First-principles data

formula, system, theory, remark, result
amorphous InGaZnO4, "O atom (bonded to 2 Ga and 2 Zn; 2.69 Å from the defect) at interstitial H (charge -1; as H on metal; nearest metals Ga at 1.6 Å, In at 2.5 Å, In at 2.8 Å, In at 3.1 Å and Ga at 3.2 Å)", HSE06 on r2SCAN geometries, such values missed their lab check; a learned potential made the glass; usually not the lowest form at this charge, ¹⁷O quadrupole coupling C_Q (eQV_zz/h) 4.25 MHz
Pca2_1 ZrO2 (110) slab in vacuum (5 cation layers), "c as the polar axis, unpassivated", r2SCAN+rVV10, not checked against measurements, "average M–O_2c bond length at the higher-vacuum-level surface 2.03 Å; avg. O Bader charge (bound to 2 cations, higher-E_vac face) -1.28 e; average M–O_3c bond length at the higher-vacuum-level surface 2.15 Å; avg. O Bader charge (bound to 3 cations, higher-E_vac face) -1.33 e"